Calculated properties

| compound | symmetry | system | functional | remark | result |
|---|---|---|---|---|---|
| bare Ir(111) surface | - | band of the skeletal bend at N bonded to two C and two Ir (mixed with the skeletal bend at Ir bonded to 9 Ir and N; the 3rd highest in wavenumber of 3 such; one mode per cell) at the reacting site before the step SiMe3* → SiMe2* + Me* (earlier: SiMe3(NMe2) dissociates at its bond to NMe2), 1.0 nm² surface cell | r2SCAN+rVV10 | - | participation of the named motion in the band 49 % |
| HBr* on Si-terminated HfSi(210) (cell axes b < c < a) | - | - | rev-vdW-DF2 | - | smallest bond length between Br of the adsorbate and Hf of the surface 2.86 angstrom; length of the Br–H bond in the adsorbed state 1.46 angstrom |
| (110)-oriented silicon with hydrogen surface termination outside the reaction site | - | band of the Si-O stretch of OH bonded to Si (mixed with the bend of OH bonded to Si; motion of the slab's own bonds; one mode per cell) at the reacting site after the step H2O(g) → OH* + H* (at two bonded surface atoms (bare Si and bare Si)), 1.3 nm² surface cell | r2SCAN+rVV10 | not checked against measurements; the product may have lower forms | out-of-plane IR intensity per cell 48 km/mol |
| amorphous oxide with a metal composition of In:Ga:Zn = 2:1:1 | - | O atom (bonded to 3 In; 3.36 Å from the defect) at an O vacancy holding one H (charge +1; as H on metal; the missing O was bonded to 3 In; nearest metals In at 1.9 Å, In at 2.1 Å, In at 2.3 Å, In at 3.1 Å and Ga at 3.3 Å) | r2SCAN | not checked against measurements; a learned potential made the glass; without the cell's charged background, about 0.2 eV higher per unit of positive charge; with the core hole its sign may differ | O 1s XPS binding energy shift (initial-state approximation) referenced to the mean of all O sites in the defect-free film -0.71 eV; initial-state ΔBE(O 1s) vs. the same atom without the defect 0.19 eV |
| zinc-blende GeSi | F-43m | Co on Ge's site, ordered model, neutral, 1 unpaired electron | r2SCAN + T-matrix and Boltzmann transport | this method missed its lab check; leaves out scattering by the defect's spin or reorientation; rough, as its electronic state depends on the k-points; the real, disordered material conducts heat much less well | lattice thermal conductivity κ_L (300 K, 1e17 defects/cm³) 125 W/m-K; lattice thermal conductivity κ_L (300 K, 1e18 defects/cm³) 110 W/m-K; κ_L at room temperature with 1 × 10¹⁹ defects/cm³ 75.9 W/m-K; lattice thermal conductivity at room temperature for a defect concentration of 1 × 10²⁰ cm⁻³ 32.6 W/m-K; κ_lat(300 K) at a defect concentration of 1×10²¹ cm⁻³ 9.70 W/m-K |
| gaseous GaH2(hmds) | - | name: (bis(trimethylsilyl)amido)dihydridogallium | binary-encounter-Bethe (BEB) theory on Hartree-Fock orbitals with an ωB97M-V threshold | this method missed its lab check | total electron-impact ionization cross section at the peak 28.7 Å² |
| a-GaZnO (Ga:Zn = 2:1) | - | Ga atom (bonded to 4 O; 3.52 Å from the defect) at an O vacancy holding two H (charge 0; as two H on metals; the missing O was bonded to 3 Ga; nearest metals Ga at 1.8 Å, Ga at 2.1 Å, Ga at 2.2 Å, Zn at 3.4 Å and Ga at 3.5 Å) | HSE06 on r2SCAN geometries | such values missed their lab check; a learned potential made the glass | ⁷¹Ga quadrupole coupling constant (C_Q) 30.6 MHz |
| amorphous oxide with a metal composition of In:Ga:Zn = 10:1:1 | - | O atom (bonded to 4 In; 3.85 Å from the defect) at interstitial H (charge +1; as a hydroxyl; nearest metals In at 2.6 Å, In at 2.6 Å, Zn at 2.7 Å, In at 2.8 Å and In at 3.3 Å) | LAK on r2SCAN geometries | such values missed their lab check; a learned potential made the glass | nuclear quadrupole coupling constant C_Q of ¹⁷O -2.20 MHz |